Simulation summary

hexagonal Co1 In1 Ni2 Sb1 (P-6m2)
functional: GGA-PBEsol
C33: 271.4 GPa
C44: 54.53 GPa
ν_VRH: 0.327
longitudinal wave velocity of the polycrystalline aggregate: 4.975 km/s
S-wave velocity of the polycrystalline material: 2.525 km/s
elastic Debye temperature θD: 341.1 K

tetragonal Cl5 Cs2 Ge1 I1 (I4mm)
functional: r²SCAN
C33: 14.46 GPa
C44: 8.03 GPa
ν_VRH: 0.266
longitudinal wave velocity of the polycrystalline aggregate: 2.386 km/s
S-wave velocity of the polycrystalline material: 1.347 km/s
elastic Debye temperature θD: 138.8 K

tetragonal Cu1 Mg4 Pt1 (I422)
functional: GGA-PBEsol
C33: 139.4 GPa
C44: 35.07 GPa
ν_VRH: 0.319

trigonal Ba3 In1 O9 Sb2 (P-3m1)
functional: HSE
C33: 252.3 GPa
C44: 83.91 GPa
ν_VRH: 0.257